DFT results

According to r²SCAN, P at a Σ = 13 (431)[-111] symmetric tilt GB in face-centred cubic Cu (1 solute atom per 0.98 nm²) (remark: not checked against measurements) has a FS segregation energy with the solute staying at the site exposed by cleavage, substitutional site in bulk Cu as zero (negative = bound) of -1.55 eV.